1. AuMnLa2N in P4/mmm, #123, Co_Mn, 16.7% Co: r2SCAN meta-GGA (remark: doubtful) lattice constant a 5.288 angstrom, unit cell dimension c 3.834 angstrom, doped-site bond distance d_avg, averaged over the 2 nearest neighbours 1.822 angstrom, relative change in mean atomic volume -1.067 %
2. FeTaTi2 in I4/mmm, #139: DFT (PBEsol) (remark: doubtful: it relaxed to a cell whose proportions differ from the given one's by over 8%) density of states within about 0.4 eV of the Fermi energy 1.090 states/eV per atom, spin polarization ratio near the Fermi energy 0.66 %, largest local spin magnetic moment μ_spin 0.199 μ_B